compound; case; theory; remark; stable charge across the gap of Si0.5Ge0.5 [e]
Si dangling bond (backed by three O) with added OH near the interface of SiO2 on Si0.5Ge0.5(001) strained to Si; z = 3.2 Å into amorphous SiO2, with z = 0 at interface 2; r²SCAN; "one site in one model; shallow levels aren't counted; a lower structure may be missing"; 0.00